{"compound": "Y2PtTe", "space_group": "R-3m", "system": "(11-20) surface, slab thickness = 4.1 Å", "method": "PBEsol", "surface energy [J/m²]": 0.98}
{"compound": "Ga8PAs5Sb2", "space_group": "Pmm2", "system": "Bi-for-As substitution (site 2 of 3), 1 of 10 replaced", "method": "HSE06", "remark": "doubtful: it includes the strain energy of another functional's geometry", "substitution energy [eV]": 1.20}